Calculated properties

## AgCu$_{2}$I$_{4}$ [P$\bar{4}$2m], biaxial ε$_{∥}$ = +2%, (110) plane
DFT-r2SCAN results
volume per atom: 33.3 Å³ per atom

## Cu$_{12}$In$_{3}$Sn [P4/mmm]
DFT-HSE06 results
volume per atom: 14.3 Å³ per atom